First-principles data

We ran r2SCAN+rVV10 on rescaled rev-vdW-DF2 geometries on Br in place of one Si atom in the top plane of the Co/Si-terminated CoSi2(110) surface (Br relaxes off the site) (remark: the same calculation in rev-vdW-DF2 missed its lab check on pure metals) and found that its ΔE for host + HBr(g) → host with Br replacing one Si + ½ H<sub>2</sub>(g) + Si(s) is 0.00 eV and its segregation energy ΔE<sub>seg</sub> referenced to a like site 3.8 Å beneath the surface (negative values favour this site) is -3.70 eV.
When the gas-phase reaction HfCp2Cl2 + Si(NH2)4 → Hf(NH2)CpCl2 + Si(NH2)3(cyclo[CHCHCHCHCH]) (second reactant: a molecular model of an amino group; surface modeled: silicon nitride) is calculated with ωB97X-D3(BJ) (remark: another of the model's groups binds in the highest saddle, which may lie too low), the entropy of activation at 298 K and 1 bar (singlet pathway, from separated reactants) is -209.8 J/(mol K) and the ZPVE term in the enthalpy barrier for the singlet channel with respect to infinitely separated reactants is 8.4 kJ mol⁻¹.
When a Ca dopant on an Y site neighboring a Si dopant on an Y site (Ca<sub>Y</sub>–Si<sub>Y</sub>) in cubic yttrium(III) oxide (Ia-3, no. 206) (charge -1, spin 1/2, on the Y site with 6 O at a mean 2.28 Å and the Y site with 6 O at a mean 2.28 Å, about C1 symmetry, nucleus: Si with 4 O at 1.66 to 1.70 Å, part of the defect, 3.75 Å from the atom with the most spin) is calculated with HSE06 (remark: this charge is never the stable one), the spin-up minus spin-down electron count in the atom's Voronoi cell is 0.005 electrons, the spin-up minus spin-down s occupation in the atom's PAW sphere is 0.002 electrons and the l = 1 component of the spin population in the atom's PAW sphere is 0.002 electrons.
We ran HSE06 on r2SCAN geometries on O on As's site at the Al core of the 90° Shockley partial in AlAs (F-43m) (Burgers vector 1/6⟨112⟩, line along ⟨110⟩, glide plane (111), core structure: glide set, with the double-period reconstruction, one defect per 16.1 Å of line) (remark: the same calculation in r2SCAN missed its lab check in Si; includes the potential of a charged line, which depends on the cell) and found that its binding energy to the dislocation in charge state +1 (positive = attractive) is 1.49 eV.
When gaseous PdMe2 (name: dimethylpalladium) is calculated with binary-encounter-Bethe (BEB) theory on G0W0 levels//ωB97X-D3(BJ) (remark: not checked against measurements), the 70 eV total electron ionisation (EI) cross-section is 14.2 Å², the 100 eV total electron ionisation (EI) cross-section is 13.9 Å², the 200 eV total electron ionisation (EI) cross-section is 11.1 Å², the 500 eV total electron ionisation (EI) cross-section is 6.64 Å² and the 1000 eV total electron ionisation (EI) cross-section is 4.05 Å².
We ran r2SCAN+rVV10//rev-vdW-DF2 on the reaction Ti(NH3)Cp2* → Ti(NH2)Cp2* + H* on N/Ti-terminated TiN(100) (remark: the same calculation in rev-vdW-DF2 missed its lab check; the barrier may be far too high, as the path may not begin at the reactant's lowest pose) and found that its activation barrier relative to the adsorbed reactant is 0.79 eV.
When an O atom (bonded to 2 Ga and 1 Zn; 3.04 Å from the defect) (the lower in shift of 2 such) at an O vacancy (charge 0; the missing O was bonded to 1 Ga and 3 Zn; nearest metals Zn at 1.5 Å, Ga at 1.6 Å, Zn at 2.0 Å, Zn at 2.7 Å and Zn at 3.5 Å) in amorphous In-Ga-Zn-O (In:Ga:Zn = 1:3:6) is calculated with r2SCAN (remark: not checked against measurements; a learned potential made the glass; with the core hole its sign may differ), the initial-state O 1s binding energy relative to the average for oxygen in the defect-free film is -0.16 eV and the initial-state chemical shift of the O 1s XPS binding energy from the same atom's defect-free value is -0.27 eV.
We ran ωB97M-V//ωB97X-D3(BJ) on the gas-phase dissociation MgH(NEt2)⁺ → Mg(NEt2) + H⁺ (remark: not checked against measurements) and found that its energy of dissociation at 0 K is 9.50 eV.